## Cs4Cu3NiAs4 (P1)
PBEsol results
magnetic moment: 0.0 Bohr magnetons per atom

## HfZrMoIr (F-43m, #216)
r²SCAN results
unit cell dimension a: 6.563 Å
mass density: 13.11 g/cm3
average distance from each atom to its closest neighbor: 2.842 Å
shortest interatomic contact: 2.842 Å

## Ca$_{3}$Ni$_{2}$Sn$_{4}$ (C2/m, #12), substitutional aluminum impurity at the tin site (9-fold site), 1 in 16
r2SCAN+rVV10 results
density of states within about 0.4 eV of the Fermi energy: 0.485 states/eV per atom

## D022 MoNi$_{3}$ (I4/mmm, #139)
r²SCAN results
unit cell dimension a: 3.544 Å
c-axis lattice parameter: 7.359 Å
mass density: 9.772 g/cm3
average distance from each atom to its closest neighbor: 2.506 Å
shortest interatomic contact: 2.506 Å

## Cu2ZnGeTe4 (I-4), P substituting for Cu (site 2 of 2), 1 in 8
PET-OMat-S (machine-learned potential) results
substitution energy E$_{sub}$: 2.1 eV

## Cd$_{5}$SSe$_{4}$(100) slab (I-4m2, #119), 6.4 Å film
r²SCAN results
surface energy per unit area: 0.4 J/m2

## Hf$_{6}$VAs$_{2}$(10-10) slab (P-62m, #189), 19.1 Å film
WC results
remark: doubtful: it includes the strain energy of another functional's geometry
surface energy per unit area: 1.7 J/m2

## Pt3Cu (R-3m), (11-20) surface, 5.4 Å film
optPBE-vdW results
theoretical band-gap energy: 0.0 eV

## Y$_{2}$ZnGeN$_{4}$ (Pm, #6), substitutional arsenic impurity at the nitrogen site (next to 2 Ge), 1 in 16
r²SCAN results
unit cell dimension a: 5.404 Å
unit cell dimension b: 3.519 Å
c-axis lattice parameter: 6.769 Å
average bond length at the dopant site (2 nearest neighbors): 2.567 Å
relative change in volume per atom: 2.638 %

## TiCu3Zn4 (P4/mmm), Au substituting for Cu (site 2 of 3), 1 in 12
BEEF-vdW results
remark: doubtful: it includes the strain energy of another functional's geometry
substitution energy E$_{sub}$: -0.3 eV

## trivanadium tetrasulfide (C2/m, #12)
r²SCAN results
remark: not the ground state
magnetic moment: 0.3 Bohr magnetons per atom

## WO3 (P4/nmm)
WC results
theoretical band-gap energy: 0.6 eV
observed: WO3 (P21/c): band gap = 2.6 eV (bulk)

## Y$_{3}$RhIn$_{2}$Al$_{3}$(10-10) slab (P-62m, #189), 18.5 Å film
r²SCAN results
remark: doubtful
density of states within about 0.2 eV of the Fermi energy: 0.588 states/eV per atom

## V$_{2}$Ti$_{2}$O$_{7}$(010) slab (P-1, #2), 10.0 Å film
HSE06 results
largest atomic spin magnetic moment: 1.605 μ_B

## CoNi$_{2}$Al$_{2}$(001) slab (I4/mmm, #139), 14.4 Å film
r²SCAN results
average distance from each atom to its closest neighbor: 2.419 Å
film thickness t from the outermost nuclear positions: 12.86 Å
shortest interatomic contact: 2.400 Å

## Hf$_{4}$CN$_{3}$(10-10) slab (P-3m1, #164), 5.5 Å film
PBEsol results
density of states within about 0.2 eV of the Fermi energy: 0.638 states/eV per atom

## Y$_{3}$C$_{2}$(11-20) slab (R-3m, #166), 7.2 Å film
PBEsol results
theoretical band-gap energy: 0.0 eV

## CaY$_{6}$Se$_{8}$ (Fm-3m, #225), neutral yttrium vacancy, 60-atom cell, from the pure elements
r²SCAN results
remark: doubtful
energy of formation: 1.1 eV

## La4Al3Ga (C2/m)
PBEsol results
heat of formation: -0.4 eV per atom

## BaScCuTe$_{3}$(110) slab (P2$_{1}$/m, #11), 7.6 Å film
HISS+SOC results
EA: 2.7 eV

## V$_{4}$Al$_{3}$(100) slab (I4/mmm, #139), 4.7 Å film
PBEsol results
surface energy per unit area: 2.5 J/m2

## RhPd2Cu5 (I4/mmm), (100) surface, 7.6 Å film
r²SCAN results
surface energy per unit area: 1.8 J/m2

## Mn2Ta2O7 (C2/m), (010) surface, 8.9 Å film
HSE12s results
remark: not the ground state
EA: 2.5 eV

## Ga3B2P3Sb2 (R3m), (11-20) surface, 7.5 Å film
HSE06 results
theoretical minimum vertical band gap: 1.519 eV

## Rb$_{2}$LiLuCl$_{6}$ (Fm-3m, #225), substitutional selenium impurity at the chlorine site, 16.7% Se
PBEsol results
theoretical widest DOS gap near the Fermi level E$_{F}$: 3.480 eV
theoretical ε(lowest unoccupied) − ε(highest occupied): 0.000 eV

## NbV$_{2}$W$_{3}$Mo$_{6}$ (Cmmm, #65)
PET-OMAD-S (machine-learned potential) results
volume: 15 Å³ per atom

## Cs$_{2}$NaLi$_{2}$Br$_{5}$ (C2/m, #12)
r²SCAN results
heat of formation: -2.0 eV per atom

## Zr$_{6}$PdSn$_{2}$ (P31m, #157), substitutional bismuth impurity at the tin site, 1 in 6
PBEsol results
substitution energy E$_{sub}$: 0.3 eV

## zinc-blende MgSe (F-43m), Sb substituting for Mg, 1 in 27
PBEsol results
substitution energy E$_{sub}$: 4.1 eV

## MoW3Pt8 (C2/m)
TM results
remark: doubtful: it includes the strain energy of another functional's geometry
heat of formation: -0.3 eV per atom

## LaGa$_{3}$ (C2/m, #12)
PBEsol results
density of states within about 0.2 eV of the Fermi energy: 0.237 states/eV per atom
Voigt–Reuss–Hill shear modulus: 51.45 GPa
E$_{Hill}$: 125.6 GPa
ν$_{VRH}$: 0.221
polycrystalline longitudinal sound velocity: 4.556 km s⁻¹
v$_{t}$ (polycrystal): 2.727 km s⁻¹

## MgScCu$_{4}$ (F-43m, #216), neutral magnesium vacancy, 48-atom cell, from the pure elements
r²SCAN results
energy of formation: 1.8 eV